Compound, Symmetry, System, Method, Strain normal to the plane (at 1.4% shear strain) [%], Strain normal to the plane (at 3.5% shear strain) [%], Strain normal to the plane (at 7% shear strain) [%], Strain normal to the plane (at 10.5% shear strain) [%], Strain normal to the plane (at 14% shear strain) [%], Strain normal to the plane (at 17.5% shear strain) [%]
aluminum nitride, "P6₃mc, no. 186", "ordered substitutional alloy with Sc occupying 1/6 of the Al sites, wurtzite phase, neutral Al₅ScN₆ cell with P31m symmetry, sheared on the (101̄0) plane in the [1̄21̄0] direction, all other stresses relaxed to zero", r2SCAN, 0.0, 0.1, 0.5, 1.0, 1.7, 2.3